Computed values

We ran DFT (r2SCAN) on a neutral niobium-site vacancy (site 5 of 5) in Nb12Al3Sn (Pmmm) (32-atom supercell) and found that its average nearest-neighbor outward relaxation at the defect site is 0.015 Å and its maximum host-atom displacement is 0.222 Å.
When a neutral indium-site vacancy in K2NaInSb2 (Cmce) (24-atom supercell) is calculated with DFT (r2SCAN), the average nearest-neighbor outward relaxation at the defect site is 0.104 Å and the maximum host-atom displacement is 0.242 Å.
We ran DFT (r2SCAN) on neutral antisite gallium on the aluminum sublattice in ordered Mg3Ga0.5Al0.5 (P4/mmm) (64-atom supercell) and found that its average nearest-neighbor outward relaxation at the defect site is -0.006 Å and its maximum host-atom displacement is 0.007 Å.
When a neutral strontium-site vacancy in Ba2SrAg (R3m) (28-atom supercell) is calculated with DFT (r2SCAN), the average nearest-neighbor outward relaxation at the defect site is -1.117 Å and the maximum host-atom displacement is 1.127 Å.
We ran DFT (r2SCAN) on a neutral sulfur-site vacancy (site 1 of 3) in TiSn3S7Se (R3m) (24-atom supercell) and found that its average nearest-neighbor outward relaxation at the defect site is 0.155 Å and its maximum host-atom displacement is 0.502 Å.
When a neutral lanthanum-site vacancy in La4AgGa (P4/mcc) (24-atom supercell) is calculated with DFT (r2SCAN), the average nearest-neighbor outward relaxation at the defect site is -0.075 Å and the maximum host-atom displacement is 0.621 Å.
When neutral antisite gallium on the magnesium sublattice (12-fold site) in ordered Mg0.75Zn0.25Ga (P-1) (32-atom supercell) is calculated with DFT (r2SCAN), the average nearest-neighbor outward relaxation at the defect site is -0.044 Å and the maximum host-atom displacement is 0.438 Å.
We ran DFT (r2SCAN) on a neutral barium-site vacancy (site 2 of 3) in ordered Ba0.75Ca0.25Te (P2/c) (32-atom supercell) and found that its average nearest-neighbor outward relaxation at the defect site is 0.100 Å and its maximum host-atom displacement is 0.184 Å.
We ran hybrid DFT (HSE06) on neutral antisite selenium on the tellurium sublattice (next to 4 Cd) in Cd5HgSe4Te2 (Cm) (36-atom supercell) and found that its average nearest-neighbor outward relaxation at the defect site is -0.131 Å and its maximum host-atom displacement is 0.152 Å.
When a neutral Ta-on-In antisite in Ta3In (Pm-3n) (32-atom cell) is calculated with DFT (r2SCAN), the average nearest-neighbor outward relaxation at the defect site is -0.043 Å and the maximum host-atom displacement is 0.045 Å.
When a neutral tantalum-site vacancy (8-fold site) in Ta8W (I4/mmm) (27-atom supercell) is calculated with DFT (r2SCAN), the average nearest-neighbor outward relaxation at the defect site is -0.110 Å and the maximum host-atom displacement is 0.133 Å.
We ran DFT (r2SCAN) on a neutral oxygen-site vacancy (site 2 of 4) in Ba2Ru3O10 (P-1) (30-atom supercell) and found that its average nearest-neighbor outward relaxation at the defect site is 0.399 Å and its maximum host-atom displacement is 0.400 Å.
When a neutral palladium-site vacancy (site 4 of 5) in ScNbPd14 (P4/mmm) (32-atom supercell) is calculated with DFT (r2SCAN), the average nearest-neighbor outward relaxation at the defect site is -0.049 Å and the maximum host-atom displacement is 0.074 Å.
We ran DFT (r2SCAN) on a neutral Sc vacancy in Sc2HfIn3 (P4/mmm) (24-atom cell) and found that its average nearest-neighbor outward relaxation at the defect site is -0.027 Å and its maximum host-atom displacement is 0.059 Å.
When a neutral cobalt-site vacancy in Co3Si (Pm-3m) (32-atom supercell) is calculated with DFT (r2SCAN), the average nearest-neighbor outward relaxation at the defect site is -0.048 Å and the maximum host-atom displacement is 0.091 Å.
When neutral antisite tin on the antimony sublattice in Sn2BiSbSe5 (Cm) (36-atom supercell) is calculated with DFT (r2SCAN), the average nearest-neighbor outward relaxation at the defect site is 0.045 Å and the maximum host-atom displacement is 0.146 Å.